Ru3Sc3BP2 in #189
functional: PBE
V/N: 14.2 Å³ per atom